Formula, Symmetry, Functional, Mean atomic volume [A^3/atom]
Sr5Ga6O14, P21/c, DFT-r2SCAN, 15
Sn₃Nb₄, #139, DFT-r2SCAN, 20
Ga4SnO8, C2/m, DFT-r2SCAN, 12
Al₁₆Pd₇Sc₆, #225, DFT-r2SCAN, 16